PBEsol+D3(BJ) run on PbZnBa2 (Fm-3m) finished: lowest optical phonon at the zone centre (negative if imaginary) = 74.88 cm⁻¹
DFT-r2SCAN run on Ni5Ge (C2/m) finished: lowest optical phonon at the zone centre (negative if imaginary) = 145.1 cm⁻¹
DFT-PBEsol run on Mg2Si (Fm-3m) finished: lowest optical phonon at the zone centre (negative if imaginary) = 260.9 cm⁻¹, mean lattice thermal conductivity at 300 K = 10.99 W/(m K), mean lattice thermal conductivity at 300 K with a single isotope of each element = 11.69 W/(m K) [lab value: thermal conductivity = 7.91 W/(m K)]
SevenNet-l3i5 (machine-learned potential) run on δ-SnAu (P6_3/mmc), under uniaxial strain of +3% in the [1-100] direction, other dimensions fixed finished: lowest optical phonon at the zone centre (negative if imaginary) = 30.58 cm⁻¹
DFT-r2SCAN run on HfGa2ZnN4 (I-42m) finished: lowest optical phonon at the zone centre (negative if imaginary) = 162.0 cm⁻¹, mean electronic relative permittivity = 5.964, long-wavelength refractive index (mean over directions) = 2.442, birefringence (extraordinary less ordinary index) = 0.054
DFT-r2SCAN run on Ge5SSe3Te (R3m), at 6 GPa finished: lowest optical phonon at the zone centre (negative if imaginary) = 50.49 cm⁻¹
DFT-HSE06 run on Nb3Hf (P4/mmm) finished: lowest optical phonon at the zone centre (negative if imaginary) = 30.94 cm⁻¹
MACE-MPA-0 (machine-learned potential) run on Sr2Cu2CoO2S2 (I4/mmm) (remark: doubtful: it relaxed to a cell whose proportions differ from the given one's by over 8%) finished: lowest optical phonon at the zone centre (negative if imaginary) = 57.92 cm⁻¹